Computed values

| Compound | Symmetry | Case | Functional | Remark | Result |
|---|---|---|---|---|---|
| Ca2HFBr2 | P-4m2 | - | PET-MAD-S 1.6 (machine-learned potential) | doubtful: it relaxed to a cell whose proportions differ from the given one's by over 8%; without LO-TO splitting | highest phonon wavenumber at q = 0 (without LO–TO splitting) 949 cm^-1 |
| VPt2S6 (vanadium platinum sulfide) | R-3, no. 148 | spins ferromagnetic | PBEsol+SOC | - | net magnetization 0.12 Bohr magnetons per atom |
| In2SnGeS4 | P2/m, no. 10 | - | HSE06 | - | calculated band gap E_g 0.00 eV |
| intermetallic Ru2CoAl4 | R-3m, no. 166 | - | LAK | - | electronic density of states near the Fermi level (within about 0.2 eV) 0.501 states/eV per atom |
| Cu4I3Cl | P-43m | - | optB88-vdW | - | orientationally averaged effective hole mass (harmonic average) 0.486 mₑ |
| InGa2B3As6 | P3m1, no. 156 | - | PET-OMat-S (machine-learned potential) | - | G_H 40.88 GPa; polycrystalline Young's modulus (Hill) 104.1 GPa; C11 121.8 GPa; C12 32.54 GPa; C13 55.04 GPa; C33 183.7 GPa |
| GaAl2P3 (gallium aluminum phosphide) | P3m1, no. 156 | +0.8% uniaxial strain along [0001] | r2SCAN | - | strain averaged over the two transverse directions -0.153 % |
| Zr3NbCN3 | Amm2, no. 38 | - | HSE06 | - | θ_D^el 693.8 K |
| KH2PO3S | Cm, no. 8 | - | PBEsol | without LO-TO splitting | highest phonon wavenumber at q = 0 (without LO–TO splitting) 2271 cm^-1 |
| intermetallic MnFe2Co3 | C2/m, no. 12 | - | PBEsol | - | net magnetization 2.10 Bohr magnetons per atom |
| In5AlP2As4 | P4mm | -1% uniaxial strain along [110] | PBEsol | - | atomic volume 21.1 Å^3/atom |
| HfCuSi (hafnium copper silicide) | P6_3/mmc, no. 194 | - | PET-OMat-S (machine-learned potential) | - | C44 100.1 GPa; ν (Hill average) 0.272; polycrystalline P-wave velocity 4.969 km s⁻¹; polycrystalline transverse sound velocity 2.780 km s⁻¹; θ_D^el 369.0 K |